DFT results

crystal, case, functional, remark, infrared intensity per cell for polarization perpendicular to the surface [km/mol]
(101) surface of α-cristobalite SiO2 with 4.9 Q³ silanols/nm², "band of the Si-O stretch of OH bonded to Si (mixed with the bend of OH bonded to Si; motion of the slab's own bonds; the higher in wavenumber of 2 such; one mode per cell) at the reacting site after the step O-SiMe3* + MoO2Cl2 → O-MoO2Cl* + SiMe3Cl (earlier: SiMe3(NMe2) binds at O-H and loses NMe2 as HNMe2), 1.6 nm² cell", PBEsol, not checked against measurements; the product may have lower forms, 0.3